DFT results

Sr3SiO (space group Pnma), Ge replacing Si (GeSi), 1 in 8 / LDA (remark: doubtful: it includes the strain energy of another functional's geometry) / substitutional energy -0.56 eV
SiO2 (space group Cc), Ga replacing Si (GaSi) (site 2 of 2), 1 in 16 / HSE06 / calculated largest eigenvalue gap in the neighborhood of the Fermi level 6.533 eV / calculated energy separation between the highest filled and lowest empty states 0.364 eV / total spin moment per cell 1 Bohr magnetons / largest atomic spin magnetic moment 0.259 Bohr magnetons; vs measured: undoped SiO2 (α-quartz, P3121): band gap = 8.9 eV
In7GaP3As5 (space group P1), neutral vacancy on the As sublattice (VAs) (site 3 of 5), 32-atom cell, from the pure elements / r2SCAN+SOC (remark: doubtful: it includes the strain energy of another functional's geometry) / formation energy 2.85 eV
Ti5In4Al (space group P4/mmm), (101) surface plane, 8.7 Å film / r2SCAN+SOC / calculated band-gap energy 0.00 eV